## Zr2TiAu in No. 123, (110) slab, 4.4 Å thick film
HSE06 hybrid DFT results
remark: doubtful: it includes the strain energy of another functional's geometry
specific surface energy: 1.59 J/m^2

## MgScAu2 in No. 194, neutral Mg_Sc, simulation box of 32 atoms
HSE03 results
DOS within ~0.4 eV of E_F: 0.459 states/eV per atom